Simulation summary

1. Mg5S3Se2 [Immm]: DFT-r2SCAN heat of formation -1.59 eV atom⁻¹
2. Sn4S2OSe3Te2 [Pm]: r2SCAN+rVV10 heat of formation -0.44 eV atom⁻¹
3. V2W5C2N5 [P3m1]: AM05 (remark: doubtful: it includes the strain energy of another functional's geometry) heat of formation -0.52 eV atom⁻¹
4. BaZnCl4 [Pbcn]: vdW-DF2 (remark: doubtful: it includes the strain energy of another functional's geometry) heat of formation -2.14 eV atom⁻¹
5. MoW3Si4Ge4 [Immm]: DFT-r2SCAN heat of formation -0.11 eV atom⁻¹
6. Ca6Cu6As3PSb2 [P-6]: N12 (remark: doubtful: it includes the strain energy of another functional's geometry) heat of formation -0.65 eV atom⁻¹
7. NiAuSn2 [Pmmn]: DFT-HSE06 (remark: doubtful: it includes the strain energy of another functional's geometry) heat of formation -0.15 eV atom⁻¹
8. TaPtS2Se2 [Cm]: r2SCAN+D3(BJ) heat of formation -0.71 eV atom⁻¹
9. Ag2InSbSe4 [Aem2]: DFT-PBEsol heat of formation -0.19 eV atom⁻¹
10. In2Ga2TeSe2S [Pm]: PBEsol+D3(BJ) (remark: doubtful: it includes the strain energy of another functional's geometry) heat of formation -0.42 eV atom⁻¹
11. MgZnSi2O6 [C2/c]: DFT-PBEsol heat of formation -2.59 eV atom⁻¹
12. Nb4VMo3Cr16 [P-43m]: DFT-r2SCAN (remark: doubtful: the reference from which the result counts may be unsound) heat of formation 0.23 eV atom⁻¹
13. Ca3Zn2Ga [P4/mmm]: N12 (remark: doubtful: it includes the strain energy of another functional's geometry) heat of formation -0.22 eV atom⁻¹
14. Mg3IrCu [Cmcm]: DFT-HSE06 (remark: doubtful: it includes the strain energy of another functional's geometry) heat of formation -0.25 eV atom⁻¹
15. Ce4Cu4O4TeS3 [I4mm]: SevenNet-0 (machine-learned potential) heat of formation -1.94 eV atom⁻¹
16. RbAuTe [P63/mmc]: DFT-r2SCAN heat of formation -0.78 eV atom⁻¹